Computed values

compound; space group; method; calculated band gap [eV]
Ni8Al3B; P422; DFT-r2SCAN; 0.0
PtCd5; P-6m2; DFT-HSE06; 0.0